Simulation summary

We ran the study of adsorption in HSE06+D4 (starting from r2SCAN's structures) on the (11$\bar{2}$0) surface of Hf$_6$NiSb$_2$ (space group P$\bar{6}$2m) and found that its H* adsorption energy ΔE$_{ads}$ (hybrid DFT, HSE06+D4) is -1.48 eV. We ran the study of adsorption in HSE06+D4 (starting from r2SCAN's structures) on the (100) surface of La$_6$P$_2$Se$_3$S (space group C2/m) and found that its H* adsorption energy ΔE$_{ads}$ (hybrid DFT, HSE06+D4) is -0.08 eV. When the (10$\bar{1}$0) surface of Zr$_5$GeSb$_3$ (space group P6$_3$/mcm) is calculated with the study of adsorption in HSE06+D4 (starting from r2SCAN's structures), the H* adsorption energy ΔE$_{ads}$ (hybrid DFT, HSE06+D4) is -1.19 eV, the S* adsorption energy ΔE$_{ads}$ (hybrid DFT, HSE06+D4) is -3.11 eV and the E$_{ads}$(H) − E$_{ads}$(S) (HSE06+D4) is 1.92 eV. We ran the study of adsorption in HSE06+D4 (starting from r2SCAN's structures) on the (116) surface of TaAl$_2$ (space group I4$_1$/amd) and found that its H* adsorption energy ΔE$_{ads}$ (hybrid DFT, HSE06+D4) is -0.666 eV. When the (100) surface of Y$_2$Mo$_4$O$_{15}$ (space group P2$_1$/c) is calculated with the study of adsorption in HSE06+D4 (starting from r2SCAN's structures), the H* adsorption energy ΔE$_{ads}$ (hybrid DFT, HSE06+D4) is -0.20 eV. When the (010) surface of ThCu$_3$ (space group Cmcm) is calculated with the study of adsorption in HSE06+D4 (starting from r2SCAN's structures), the H* adsorption energy ΔE$_{ads}$ (hybrid DFT, HSE06+D4) is -0.89 eV. When the (10$\bar{1}$1) surface of Pt$_3$Te$_2$ (space group R32) is calculated with the study of adsorption in HSE06+D4 (starting from r2SCAN's structures), the H* adsorption energy ΔE$_{ads}$ (hybrid DFT, HSE06+D4) is -0.16 eV, the adsorption energy E$_{ads}$ of CO calculated using HSE06 with the D4 dispersion correction is -1.35 eV and the E$_{ads}$(H) − E$_{ads}$(CO) (HSE06+D4) is 1.19 eV. When the (112) surface of PrPaO$_4$ (space group I4$_1$/amd) is calculated with the study of adsorption in HSE06+D4 (starting from r2SCAN's structures), the H* adsorption energy ΔE$_{ads}$ (hybrid DFT, HSE06+D4) is 0.407 eV. We ran the study of adsorption in HSE06+D4 (starting from r2SCAN's structures) on the (100) surface of Pb$_2$Ti$_3$O$_8$ (space group C2/m) and found that its H* adsorption energy ΔE$_{ads}$ (hybrid DFT, HSE06+D4) is 0.36 eV. We ran the study of adsorption in HSE06+D4 (starting from r2SCAN's structures) on the (130) surface of Ca$_3$C$_3$Cl$_2$ (space group Cmcm) (remark: at this coverage) and found that its H* adsorption energy ΔE$_{ads}$ (hybrid DFT, HSE06+D4) is 0.38 eV. When the (131) surface of Sc$_3$Hf$_3$N$_5$ (space group Cm) is calculated with the study of adsorption in HSE06+D4 (starting from r2SCAN's structures) (remark: on one of two sides that nearly tie), the H* adsorption energy ΔE$_{ads}$ (hybrid DFT, HSE06+D4) is -0.83 eV. When the (110) surface of Hf$_2$MoHg (space group Fm$\bar{3}$m) is calculated with the study of adsorption in HSE06+D4 (starting from r2SCAN's structures), the H* adsorption energy ΔE$_{ads}$ (hybrid DFT, HSE06+D4) is -1.331 eV.